Simulation summary

crystal  symmetry  system  functional  remark  result
TiAl3  I4/mmm  Be on Al's site, the lowest of the inequivalent sites, rich limits set by the pure elements or spontaneous vacancies, ignoring other compounds  RPBE on r²SCAN geometries  not checked against measurements  dissolution energy of Be from bulk Be (Ti-rich) 0.40 eV; dissolution energy of Be from bulk Be (Al-rich) 0.92 eV
O vacancy with added F near the interface of SiO₂ on Si₀.₇₅Ge₀.₂₅(001) strained to Si  -  depth in Si₀.₇₅Ge₀.₂₅ = 0.3 Å, relative to interface 1  HISS  one site in one model; the same calculation in HSE06 missed its lab check  ε(+1/-1) − E_VBM, Si₀.₇₅Ge₀.₂₅ 0.97 eV
α-cristobalite SiO2(101) with 4.9 single silanols per nm²  -  etch step (*CH2)(*O)2SiF + CH3F(g) → (*CH2)(*O)SiF2 + *OCH3 (CH3F breaking the Si-O back bond; CH2 in place of one of the site's O neighbours), 1.63 nm² cell  HSE06-D3(BJ)//r²SCAN+rVV10 with a CCSD(T) cluster correction  r2SCAN+rVV10 missed its lab check on barriers; a lower path may exist  activation energy Ea with respect to the adsorbed reactant state 3.65 eV; ΔETS vs. isolated reactants 3.25 eV; reverse barrier height 2.37 eV
gas-phase oxidative-addition pathway from Ir(CH₂CHCH₂)(CO)₃ + N₂H₄ to Ir(CH₂CHCH₂)(NH₂)₂(CO)₃  -  -  PBE0-D3(BJ)//ωB97X-D3(BJ)  the same calculation in ωB97M-V missed its lab check on transition metals' reaction enthalpies  ΔH of reaction at 298 K -12.9 kJ/mol
titanium disilicide  Cmcm  Va_Si migration, self-diffusion, a < c < b, rich-limit chemical potentials set by the elements or zero vacancy formation energy, without competing phases  PBEsol on r²SCAN geometries  the same calculation in r2SCAN missed its lab check; diffusion in real samples may be far faster  diffusion activation energy at the equilibrium vacancy concentration under Ti-rich conditions 0.85 eV; diffusion activation energy at the equilibrium vacancy concentration under Si-rich conditions 1.85 eV
aluminum nitride  -  pair made of a Zr dopant on an Al site and a Ca dopant on an Al site (Zr_Al–Ca_Al), charge -1, spin 1/2, about Cs symmetry, nucleus: Al with 4 N at 1.84 to 1.90 Å, 3.21 Å from the atom with the most spin, mean of 2 alike  HSE06 hybrid DFT  the isotropic part lacks core polarization  ²⁷Al isotropic hyperfine coupling constant 35.5 MHz; ²⁷Al anisotropic hyperfine constant b (A∥ = a + 2b) 1.96 MHz
clean α-Al₂O₃(0001)  -  surface O atom (bonded to 3 Al, and to Ti of the adsorbate; 0.1 Å below the adsorbate-free surface's top heavy atom; one of 3 alike) beside intact adsorbed TiF4, areal coverage of 0.73 per square nanometer  r²SCAN+rVV10  partly dissociated, with a bond stretched by over 18%  O-Al bond length (min) 1.82 Å; max. O-Al bond distance 2.02 Å; interatomic distance of the O-Ti bond (substrate to adsorbate) 2.05 Å
amorphous HfO₂ with 6.7 OH/nm²  -  band of the bend of OH bonded to two Hf (the 3rd highest in wavenumber of 3 such; one mode per cell) at the reacting site before the step O-H* + SiMe3(NMe2) → O-SiMe3* + HNMe2, cell covering 1.2 square nanometres  rev-vdW-DF2  such values missed their lab check in r2SCAN+rVV10; one small patch, and a learned potential made the glass  harmonic normal-mode frequency 741 cm-1
an O vacancy near the interface of HfO2 on GaN(0001)  -  3.0 Å into the amorphous HfO2 from interface 1, the Ga face, (0001), of GaN against HfO2, at a site bonded to 3 Hf  HSE06 hybrid DFT  one site in one model; the defect moves or rebonds away from this site; this method missed its lab check  a_iso (177Hf, atom with the most spin, q = +1) 17.1 MHz
surface reaction Ni(cyclo[CCHCHCHCH])(CH₂CHCH₂)(ads) → Ni(CH₂CHCH₂)(ads) + cyclo[CCHCHCHCH](ads) on NiAl(110) with Al/Ni termination  -  -  harmonic transition-state theory on RPBE//rev-vdW-DF2  an adsorbate's ring lies on the surface, and has nearly left its metal  log10 of the forward rate coefficient in s⁻¹ at 200 °C 7.3; log10 of the forward rate coefficient in s⁻¹ at 300 °C 8.4; log10 of the forward rate coefficient in s⁻¹ at 400 °C 9.2
an intermediate of the gas-phase ligand exchange AlH(CH3CH(CH3)O)(CH3) + BH3 → AlH2(CH3CH(CH3)O) + BH2CH3  -  singlet, with both the old and the new bonds  r²SCAN-D4//ωB97X-D3(BJ)  not checked against measurements  H(298 K) − ΣH(free reactants, 298 K) -136.6 kJ/mol
cubic yttria  -  pair made of a vacant O site and a Hf dopant on an Y site (Va_O–Hf_Y), defect charge -1, Y site with CN = 6, host d(Y–O) = 2.25–2.33 Å  r2SCAN meta-GGA  the vacancy's electrons may be shared out unevenly  net Bader charge of one oxygen atom located 2.2 Å from the centre of the defect -1.48 e; net Bader charge of one oxygen atom located 2.3 Å from the centre of the defect -1.48 e; net Bader charge of one oxygen atom located 2.4 Å from the centre of the defect -1.45 e; net Bader charge of one oxygen atom located 2.6 Å from the centre of the defect -1.45 e; net Bader charge of one yttrium atom located 2.8 Å from the centre of the defect 1.61 e; net Bader charge of one yttrium atom located 2.9 Å from the centre of the defect 2.05 e
amorphous In2O3  -  In atom (with a share of the trapped electrons; neighbours O at 2.07, 2.19 and 2.27 Å; nearest metal In at 3.05 Å; 4.07 Å from the defect) at interstitial H (charge -1; as a hydroxyl; nearest metals In at 2.6 Å, In at 2.7 Å, In at 2.8 Å, In at 2.8 Å and In at 2.9 Å)  HSE06 ΔSCF on r²SCAN geometries  not checked against measurements; a learned potential made the glass; metals trap two of the electrons, and in HSE06 such forms are almost never as stable as charge +1; includes a lasting rearrangement of the glass; without the cell's charged background, about 0.2 eV higher per unit of positive charge  ΔEB(In 3d) with respect to the pristine-film In average -0.24 eV
zinc blende ZnS  F4̄3m  pair made of a Na dopant on a Zn site and an Al dopant on a Zn site (Na_Zn–Al_Zn), charge 0, atom: S with 1 Al at 2.22 Å, 2 Zn at 2.34 Å and 1 Na at 2.58 Å, 2.2 Å from the defect  r²SCAN ΔSCF  such values missed their lab check, which had only other elements  S 2p binding energy shift with respect to the pristine bulk -0.07 eV; S 2p initial-state CLS vs. defect-free bulk -0.29 eV; ΔEB(S 2p) due to final-state effects (vs. the pristine host) 0.22 eV
amorphous InGaO_x (In/Ga = 2/1)  -  undefected host, quenched structure no. 3  HSE06 ΔSCF on r²SCAN geometries  such values missed their lab check; a learned potential made the glass  avg. O 1s − In 3d BE separation shift (sample minus In₂O₃ crystal) -0.13 eV; shift in the mean binding-energy separation (O 1s minus Ga 2p) with respect to crystalline β-Ga₂O₃ -0.48 eV
amorphous Ga-Zn oxide (Ga:Zn = 1:5)  -  O atom (bonded to 4 Zn; 3.22 Å from the defect) at an O vacancy holding one H (charge +1; as H on metal; the missing O was bonded to 1 Ga and 3 Zn; nearest metals Ga at 1.8 Å, Zn at 2.0 Å, Zn at 2.5 Å, Zn at 2.7 Å and Ga at 3.2 Å)  HSE06 on r²SCAN geometries  such values missed their lab check; a learned potential made the glass  C_Q (e²qQ/h) of ¹⁷O -2.63 MHz
β-Si3N4(0001) with 6.0 NH2 and 6.0 NH per nm²  -  etch step (*N)2(*NH)Si(NH2) + HF(g) + H2O(g) → (*N)(*NH)SiF(NH2) + *NH + H2O(g) (HF breaking the Si-N back bond (to *N), with H2O as the proton's relay), 1.50 nm² cell  r²SCAN+rVV10  not checked against measurements; a better way to the gas may need less  desorption energy of the product molecule 0.57 eV
Re at an Ti site in a-Ti₃₅Al₁₅N₅₀  -  averaged over sites  r2SCAN meta-GGA  not checked against measurements; a learned potential made the glass; some hops differ from the host atom's; some hops don't start from their lowest state; sites were chosen for an easy hop of the host's atom  defect-pair binding energy with a neighbouring V_Ti (positive: attractive, negative: repulsive) -0.03 eV; vacancy-assisted diffusion activation energy measured from the Ti self-diffusion value (difference of migration barriers, less the binding to the vacancy) 0.23 eV
initially bare Si(100), with buckled dimers (p(2×2)), after adsorbing 10.2 S per nm²  -  1.18 nm² cell  RPBE//r²SCAN+rVV10  a rebuilt layer, which a real surface needn't reach; r2SCAN+rVV10 missed its lab check on level shifts  ΔV_vac relative to the unmodified surface, referenced to the bulk-like potential in the slab interior 0.69 eV
dangling bond on a Ga atom back-bonded to two Sb and one O, near the interface between Al₂O₃ and GaSb(001) terminated by Ga  -  0.2 Å into the GaSb from interface 1, the upper cation-terminated (001) face of GaSb against Al2O3, total charge 0, reaction: Ga• + HF → Ga-F + H  RPBE  one path at one site in one model; an end point may not be fully relaxed; not checked against measurements  reaction energy from isolated reactants to isolated products 1.35 eV
As_Ga point defect near the Al₂O₃/As-terminated In₀.₅Ga₀.₅As(001) heterointerface  -  5.5 Å deep in In₀.₅Ga₀.₅As, interface 1, top As-terminated In₀.₅Ga₀.₅As(001)/Al₂O₃ interface  r2SCAN meta-GGA  one site in one model; shallow levels aren't counted  stable charge state q at EF = EV (In₀.₅Ga₀.₅As) 1 e; stable charge state at the CBM of In₀.₅Ga₀.₅As 0.00 e
shorted thin-film capacitor of wurtzite-structured ZnO(0001) with V-terminated VN(111) as top and bottom electrodes  -  8 cation planes thick, rock-salt VN strained to fit the film, single domain, planes counted from the interface that the polarization points away from  r²SCAN+rVV10  not checked against measurements; an electrode reconstructed; an interface reacted  LDOS at EF (cation plane 1) 0.053 per eV per cation; LDOS at EF (cation plane 2) 0.0062 per eV per cation; LDOS at EF (cation plane 3) 0.0020 per eV per cation; LDOS at EF (cation plane 4) 0.00098 per eV per cation; LDOS at EF (cation plane 5) 0.00074 per eV per cation; LDOS at EF (cation plane 6) 0.0039 per eV per cation
a shorted capacitor of polar (Pca21) ZrO2 (001) between Mo(110) electrodes  -  8 cation planes thick, bcc Mo strained to fit the film, abrupt single-domain model, polarization counted from cubic fluorite, with 1/2 O removed for each outermost cation at its top interface, polarized away from the top interface, at the interface that the polarization points toward  r²SCAN+rVV10  not checked against measurements; the film reconstructed here  interfacial separation (outermost film cations to first electrode plane) 2.55 Å; interface-plane rumpling on the electrode side 0.41 Å; electrode Bader charge (half nearest the interface) 0.51 e/nm²; avg. Bader charge, outermost film O -1.26 e; Δz_max of the film's O beyond its outermost cations 1.26 Å
SiBCN (amorphous, 8 at% H, model formula Si₂₈B₂₄N₅₄C₈H₁₀)  -  reaction B-N + CH3OH → B-OCH3 + H-N of one molecule with one B-N bond, at one 1.44 Å bond picked as typical, with the attacked B bonded to 2 N and 1 C, and the leaving N to 2 B and 1 Si at angles of 117° and 121° to the bond, with the molecule beside it, before it reacts  r²SCAN+rVV10  the glass is a bond-switching model; other bonds change too  net charge on the attacked B by Bader partitioning 2.20 e; AIM charge on the departing nitrogen atom -2.28 e; net atomic charge of the molecule's O from Bader analysis -1.20 e; transferred-H Bader charge 0.61 e
amorphous In-Zn oxide (In:Zn = 1:5)  -  O atom (bonded to 1 In and 3 Zn; 3.66 Å from the defect) at an O vacancy with one H 3.5 Å away (charge -1; as H on metal; the missing O was bonded to 1 In and 3 Zn; the metals nearest to the vacant site are In at 1.6 Å, Zn at 1.9 Å, Zn at 2.6 Å, Zn at 2.6 Å and Zn at 3.0 Å)  HSE06 on r²SCAN geometries  such values missed their lab check; a learned potential made the glass; metals trap two of the electrons, and in HSE06 such forms are almost never as stable as charge +1; includes a lasting rearrangement of the glass  C_Q (e²qQ/h) of ¹⁷O 3.32 MHz
neutral hydrolysis of the Zr–N bond of ZrF₃-NHZr(OH)₃ (a model cluster for the oxidized zirconium nitride surface) in water  -  neat H₂O, hydrolytic route, 3 added explicit H₂O  B3LYP-D4/C-PCM  this method missed its lab check; the metal has fewer neighbors than in many solids, so may react far more easily than its film; the metal may hold too few waters; ωB97M-V's barriers on metals are below measured ones; forms with a further bridge, which can be much lower, were left out  Gibbs free energy increase at 25 °C between the two points that define the ωB97M-V barrier 53.3 kJ/mol
hydroxylated wurtzite ZnO(0001) (5.6 bridging OH/nm²)  -  surface Zn atom (bonded to 3 O, and to O of the adsorbate; 1.1 Å below the adsorbate-free surface's top heavy atom; one of 2 alike) beside the adsorbed product of the step OH* + AcOH → OAc* + H2O, areal coverage of 0.92 per square nanometer  HSE06 ΔSCF on r²SCAN+rVV10 geometries  the slab has an unscreened polarization field; the slab's own field lowers the top's lines by roughly 0.2 eV against the substrate's; its calibration, in a metal, may not carry over; the product may have lower forms  Zn 2p3/2 BE (vs. E_vac of the adsorbate-free surface, one-point calibration to experiment) 1024.41 eV
[Mo(SO₄)(H₂O)₅]⁺(aq)  -  octahedral, quartet, ligand bound by 1 sulfuryl O; ligand, in any protonation state: sulfate  B3LYP-D4/C-PCM with no outer waters  -  Mo–O(sulfuryl) bond length 2.067 Å; shortest Mo–O(aqua) bond length 2.135 Å; maximum Mo–O distance to coordinated water 2.166 Å
O vacancy near the interface of SiO₂ on Si₀.₅Ge₀.₅(001) at the in-plane lattice constant of Si  -  2.0 Å into the amorphous SiO2 from interface 1, total charge 0, reaction: Si-Si + HF → Si-F + H-Si  HSE06 hybrid DFT  one path at one site in one model; an end point may not be fully relaxed; more than one step, with one saddle converged; not checked against measurements  relative energy of the transition state (zero: separated neutral site and HF gas molecule) 1.15 eV
tetragonal PTO  -  Rh dopant on a Ti site (Rh_Ti)  r2SCAN meta-GGA  the spin is unsure  unpaired electron number in the q = +2 state 3; unpaired electron number in the q = +1 state 2; unpaired electron number in the q = 0 state 1; unpaired electron number in the q = -1 state 0.0; on-site magnetic moment of Rh in the +2 charge state, integrated over the PAW sphere 1.21 Bohr magnetons; on-site magnetic moment of Rh in the +1 charge state, integrated over the PAW sphere 0.97 Bohr magnetons
IrO2  P42/mnm  interstitial S, S takes a site of O and pushes that atom out, under 1 bar each of H2S and H2, if no compound forms  PBEsol on rescaled r²SCAN geometries  not checked against measurements  common logarithm of the equilibrium S-to-host atom ratio in solid solution at 100 °C -60.7; common logarithm of the equilibrium S-to-host atom ratio in solid solution at 400 °C -35.0; common logarithm of the equilibrium S-to-host atom ratio in solid solution at 800 °C -23.0
amorphous In-Zn oxide (In:Zn = 2:1)  -  O atom (bonded to 3 In and 1 Zn; 3.72 Å from the defect) at an O vacancy with one H 2.8 Å away (charge -1; as H on metal; the missing O was bonded to 3 In; the metals nearest to the vacant site are In at 1.4 Å, Zn at 2.0 Å, Zn at 2.4 Å, In at 2.5 Å and Zn at 3.2 Å)  HSE06 on r²SCAN geometries  such values missed their lab check; a learned potential made the glass; the structure isn't a minimum in HSE06; it may ionize in a larger cell; metals trap two of the electrons, and in HSE06 such forms are almost never as stable as charge +1  C_Q (e²qQ/h) of ¹⁷O -2.43 MHz